- (111) orthorhombic B2NiW surface (Cmcm): r²SCAN surface energy 2.29 J/m2
- (101) triclinic AlF6Pd surface (P-1): r²SCAN surface energy 0.57 J/m2